Simulation summary

When GaN (P63mc) at a doping level of 1.2×10²¹ cm⁻³ (2.78% substitution of Ga by Hg) (periodic dopants in charge state q = 0, undoped lattice parameters from r2SCAN, w/o SOC) is calculated with LAK on r2SCAN geometries (remark: not checked against measurements), the calculated band gap of the undoped host is 2.704 eV.

When adsorbed TaF<sub>5</sub> on Al-terminated Al<sub>3</sub>Ta(110) carrying 15.1 pre-adsorbed F per nm² (A = 1.4 nm²) is calculated with rev-vdW-DF2 (remark: the surface itself rearranges; the layer rearranges into a lower form than its reference; an adsorbed state may be short-lived; the layer has a lower arrangement that the search missed; the search may have missed a lower arrangement of the layer; may include a further rebuilding of the surface), the net Bader charge on the adsorbate is 0.00 e, the work function change on adsorption is -0.08 eV and the highest harmonic wavenumber of the adsorbate is 711 cm-1.

We ran HSE06 on r2SCAN+rVV10 geometries on antipolar orthorhombic (Pbca) HfO2 with Lu on 6.25% of the cation sites and compensating vacancies on 1.56% of the O sites (clamped to the polar phase's (001) plane at -2% biaxial strain, in its own lowest orientation, one quasi-random Hf30Lu2O63 cell) (remark: not checked against measurements) and found that its highest filled level relative to the polar Pca21 film's (aligned at the anions) is -0.16 eV and its lowest empty level relative to the polar Pca21 film's (aligned at the anions) is -0.01 eV.

When a Ga atom (with a share of the trapped electrons; neighbours O at 1.81, 1.86 and 1.89 Å; nearest metal In at 2.66 Å; 2.52 Å from the defect) at an O vacancy holding one H (charge -1; as H on metal; the missing O was bonded to 1 In, 1 Ga and 1 Zn; nearest metals Zn at 1.5 Å, In at 2.1 Å, Ga at 2.5 Å, Zn at 3.3 Å and Zn at 3.4 Å) in amorphous In-Ga-Zn-O (In:Ga:Zn = 5:1:3) is calculated with r2SCAN meta-GGA (remark: such values missed their lab check; a learned potential made the glass; it may ionize in a larger cell; metals trap two of the electrons, and in HSE06 such forms are almost never as stable as charge +1), the quadrupole coupling C_Q of ⁷¹Ga is -15.1 MHz and the field-gradient asymmetry η is 0.72.

When antipolar orthorhombic (Pbca) HfO2 with Mg on 6.25% of the cation sites and W on 6.25% of the cation sites (stress-free, one quasi-random Hf28Mg2W2O64 cell) is calculated with r2SCAN+rVV10, the effective coordination number of O is 3.4 and the mean bond length of O is 2.113 Å.

We ran PBE0-D3(BJ) on r2SCAN+rVV10 geometries on the reaction Si-CH3 + CH3OH → Si-OCH3 + CH4 of one molecule with one Si-CH3 bond in non-crystalline SiC hydrogenated to 42 at.% H (cell formula Si<sub>40</sub>C<sub>44</sub>H<sub>60</sub>) (one scissile bond of 1.85 Å picked for a low-energy TS, attacked Si centre bearing 4 C, departing C bearing 3 H and 1 Si at 105°, 111° and 116° to the scissile bond) (remark: not checked against measurements; the glass is a bond-switching model) and found that its energy of the molecule beside the bond before it reacts (relative to the free gas and the empty glass) is 0.06 eV.

When the reaction O-H* + SiHCl3 → O-SiHCl2* + HCl (first ligand exchange) on amorphous InGaZnO<sub>4</sub> surface with 6.9 OH groups per square nanometer (simulation cell of area 1.16 nm²) is calculated with rev-vdW-DF2//r2SCAN+rVV10 (remark: r2SCAN+rVV10 missed its lab check on barriers; a higher saddle may lie on the way; one patch of a glass that a learned potential made), the transition-state energy (relative to the separated reactants) is -0.29 eV and the reverse barrier (from the adsorbed products) is 0.77 eV.

We ran rev-vdW-DF2//r2SCAN+rVV10 on the reaction Al* + 3 F* + 3 H2O(g) → Al vacancy + Al(OH)3(g) + 3 HF(g) at a top Al atom (originally bonded to 3 F and 3 O) on fluorinated α-Al2O3(0001), with 10.2 F per nm² (in a rebuilt form of the surface, 1.37 nm² cell) (remark: r2SCAN+rVV10 missed its lab check on which materials etch; the surface has many rebuilt forms, and lower ones may exist) and found that its overall reaction energy per atom removed is 5.49 eV.

We ran GGA-PBEsol on B diffusion along the Σ11 (113)[1-10] symmetric tilt grain boundary in fcc Ir (remark: the same calculation in r2SCAN missed its lab check) and found that its activation energy including any defect formation (along [1-10]) is 2.39 eV, its activation energy including any defect formation (along [33-2]) is 2.81 eV, its activation energy in the easiest direction minus the bulk's is -0.11 eV and its activation energy in the easiest direction minus the bulk's, plus the segregation energy is -1.37 eV.

We ran r2SCAN+rVV10 on cubic rocksalt (B1) Al<sub>0.67</sub>Sc<sub>0.33</sub>N with calcium and silicon substituting 8.33% and 8.33% of the cations, respectively (0 GPa, Al<sub>24</sub>Sc<sub>16</sub>Si<sub>4</sub>Ca<sub>4</sub>N<sub>48</sub> quasirandom supercell, single configuration) (remark: this method missed its lab check) and found that its energy relative to the wurtzite phase is 174.0 meV per formula unit.

When interstitial C at the Lomer edge dislocation in Ge (space group Fd-3m) (Burgers vector 1/2⟨110⟩, line along ⟨110⟩, glide plane (001), core structure: 5/7 ring, one defect per 16.1 Å of line) is calculated with r2SCAN meta-GGA (remark: this method missed its lab check in Si; may be much too strong, as the cell's other dislocations add to the shear; the clean dislocation would itself be charged; the crystal between the cell's cores is strongly sheared), the binding energy to the dislocation (positive if they attract, Fermi level 12% of the way up the gap, charge 0 at the core and +1 in the bulk) is 1.60 eV.

We ran GGA-PBEsol on substitutional Si on the Pt site at the 1/2⟨110⟩ 60° dislocation in cubic Pt (platinum) (space group Fm-3m) (dislocation with b = 1/2⟨110⟩ lying along ⟨110⟩ in the (111) slip plane, defect–image distance 8.3 Å along the line) (remark: the same calculation in r2SCAN missed its lab check in other metals) and found that its binding energy to the dislocation (positive if they attract) is 0.79 eV.

When the gas-phase proton-transfer reaction WO(OH)F3 + H2O → WO(OH)2F2 + HF is calculated with transition-state theory with Eckart tunneling on PW6B95-D3(BJ)//ωB97X-D3(BJ) (remark: the same calculation in ωB97M-V missed its lab check on rates), the log10 of the rate constant in cm³ molecule⁻¹ s⁻¹ (100 °C, high-pressure limit) is -16.0, the log10 of the rate constant in cm³ molecule⁻¹ s⁻¹ (200 °C, high-pressure limit) is -15.7, the log10 of the rate constant in cm³ molecule⁻¹ s⁻¹ (300 °C, high-pressure limit) is -15.5 and the log10 of the rate constant in cm³ molecule⁻¹ s⁻¹ (400 °C, high-pressure limit) is -15.3.

When the aqueous conversion of [WO2(C7H4O3)(OH)2]²⁻ (distorted octahedral, singlet, ligand bound by 1 carboxyl O and 1 phenolic O) to [WO2(C7H5O3)(OH)3]²⁻ (octahedral, singlet, ligand bound by 1 carboxyl O, protonated at phenolic O) (balanced by liquid water; ligand, in any protonation state: salicylate) is calculated with ωB97M-V/SMD//B3LYP-D4 with no outer waters (remark: not checked against measurements), the standard Gibbs energy change at 25 °C is 27.5 kJ/mol.

We ran HSE06 hybrid DFT on the sodium interstitial in monoclinic WO<sub>3</sub> (tungsten trioxide) (space group P2<sub>1</sub>/c) (remark: a lower state may be missing; a less sure level; the host's gap is unsure; this method missed its lab check) and found that its transition level below conduction band (+1/0) is 0.18 eV.

We ran r2SCAN ΔSCF on r2SCAN+rVV10 geometries on a Si atom (bonded to 3 H and Si, and to O of the surface) of intact adsorbed Si2H6 on hydroxylated wurtzite ZnO(0001) (5.6 bridging OH/nm²) (at a coverage of 0.92/nm²) (remark: not checked against measurements; the slab has an unscreened polarization field; at best metastable, as a reacted form is lower; a bond of the surface opens) and found that its core-level Si 2p3/2 binding-energy shift (relative to Si bonded to 3 H and Si in gaseous Si2H6) is -2.39 eV, its initial-state part of the Si 2p3/2 shift (relative to Si bonded to 3 H and Si in gaseous Si2H6) is -0.69 eV and its final-state (screening) part of the Si 2p3/2 shift (relative to Si bonded to 3 H and Si in gaseous Si2H6) is -1.70 eV.

When a 3-atom Ti cluster on monolayer MoTe2 (unreacted with the surface) is calculated with r2SCAN+rVV10 (remark: this method missed its lab check), the energy of the heaped or upright form less the flat-lying form is 1.45 eV.

We ran PBE0-D3(BJ)/SMD//B3LYP-D4 on the Si-C bond-breaking step in the aqueous etch of Si(OH)<sub>2</sub>F-CH<sub>3</sub> (cluster model of an organosilicate low-k dielectric) by water aided by ethylenediamine (associative pathway, 3 additional explicit waters, etchant concentration 1 mol/L) (remark: this method missed its lab check) and found that its Gibbs energy barrier at 25 °C (largest rise from the reactants or any minimum reached first) is 134.3 kJ/mol and its log10 of the Eyring rate per bond in s⁻¹ (25 °C, 1 mol/L of etchant) is -10.7.

We ran RPBE on rescaled rev-vdW-DF2 geometries on outward N diffusion at the C49-TiSi<sub>2</sub>(021) surface with Si termination (axes a < c < b, 1.2 N atoms/nm², from its most stable site up to 2.37 Å deep to that on the surface) (remark: not checked against measurements; the real surface would probably be partly covered by its own adatoms) and found that its overall barrier (without zero-point energy) is 0.84 eV.

When the reaction 1/2 [Cu(Me-amd)]2(g) + 2 [AlH(CH3)2]2(g) → CuAl(s) + Al(Me-amd)(CH3)2(g) + 2 Al(CH3)3(g) + 2 H2(g) (Me-amd: N,N'-dimethylacetamidinate) is calculated with rev-vdW-DF2 (remark: this method missed its lab check, putting depositions too far uphill), the electronic reaction energy is -1.14 eV, the reaction free energy with each gas at 1 bar (200 °C) is -3.02 eV, the reaction free energy with each gas at 1 bar (300 °C) is -3.38 eV and the reaction free energy with each gas at 1 bar (400 °C) is -3.75 eV.

When silver substituting for gallium in beta-gallium oxide (charge +1, spin 1/2, on the Ga site with 6 O at a mean 2.00 Å, about C1 symmetry, nucleus: O with 3 Ga at 1.87 to 2.04 Å and 1 Ag at 2.22 Å, 4.36 Å from the atom with the most spin) is calculated with HSE06 hybrid DFT, the principal ¹⁷O hyperfine value (smallest in size) is -21.1 MHz, the principal ¹⁷O hyperfine value (middle in size) is -21.2 MHz, the principal ¹⁷O hyperfine value (largest in size) is -108 MHz and the core-polarization part of the isotropic ¹⁷O hyperfine coupling is 24.6 MHz.

When the etch step CCl4(g) → CCl3 (on 2 Ga) + Cl (on 1 Ga), where the CCl3 is held only through its Cl, with no bond from its C to the surface (CCl4 breaking its C-Cl bond) on (10-10) face of GaN with no preadsorbed species (in-plane cell area of 0.99 nm²) is calculated with r2SCAN+rVV10 (remark: a far lower form of the product probably exists; the path was followed in a higher electronic state), the zero-point correction to the reaction energy (from the separated reactants to the product) is -0.02 eV.

We ran RPBE on r2SCAN+rVV10 geometries on a shorted capacitor of monoclinic (P21/c) ZrO2 (001) between Ni(001) electrodes (8 cation planes thick, clamped to the polar phase's lattice, twofold axis a along the polar phase's long axis, fcc Ni strained to fit the film, abrupt single-domain model) (remark: not checked against measurements) and found that its out-of-plane electric field in the film (magnitude) is 0.0 MV/cm.

We ran HSE06 (partly with r2SCAN force constants) + T-matrix on the lithium interstitial in β-silicon nitride (in the q = +1 charge state) (remark: not checked against measurements; the defect's scattering is probably a little low; a charged defect's resonance can depend on the cell's size; this method makes the pure crystal's conductivity far too high; rough, as an atom is too loosely held to be harmonic) and found that its lowest resonant phonon-scattering frequency (sharp or broad, from the scattering phase shifts) is 3.0 THz.